Calculated properties

## rock-salt PbTe(110), d<sub>slab</sub> = 9.3 Å
revPBE results
calculated smallest valence-to-conduction band gap at the same k-point: 1.065 eV
experiment: bulk PbTe (rocksalt, Fm-3m): smallest direct gap = 0.32 eV (300 K)